First-principles data

Na2PbCl4 (space group Cmmm) by DFT-r2SCAN → atomic volume 27.3 Å³/atom
BaTiN2 (space group I-42d), at 5 GPa by DFT-PBEsol → atomic volume 15.8 Å³/atom
iron diphosphide (space group I4/mcm) by PET-OMat-S (machine-learned potential) → atomic volume 12.0 Å³/atom
Ag4Pt2InAl (space group P-6m2) by SG4 → atomic volume 17.7 Å³/atom
Mg2Rh4AlSi (space group P4/mmm) by DFT-PBEsol → atomic volume 13.4 Å³/atom
ordered MoSe0.25Te1.75 (space group Cm) by r2SCAN+rVV10 → atomic volume 25.1 Å³/atom
LaCuAl6 (space group P4/mmm) by PET-OMAD-S (machine-learned potential) → atomic volume 18.7 Å³/atom
Ta2AgPd3 (space group Pm) by DFT-r2SCAN → atomic volume 15.9 Å³/atom
VMoSe2Te2 (space group P-6m2) by rev-vdW-DF2 → atomic volume 22.7 Å³/atom
BaSrPdGa (space group R3m), at 2 GPa by HSE03 → atomic volume 33.8 Å³/atom
KTaAs2 (space group I-42d), -0.8% biaxial strain in the (001) plane by DFT-PBEsol → atomic volume 33.2 Å³/atom
SnSiO4 (space group P2221) by vdW-DF3-opt1 → atomic volume 16.8 Å³/atom
Ga4Al3P4As3 (space group R3m) by MACE-MPA-0 (machine-learned potential) → atomic volume 22.0 Å³/atom
Sr2CaO3 (space group P-3m1) by OFR2 → atomic volume 15.8 Å³/atom
Zn5S2Te3 (space group I-4m2) by DFT-PBEsol → atomic volume 24.2 Å³/atom
CaPb4S5 (space group Immm) by DFT-PBEsol → atomic volume 25.1 Å³/atom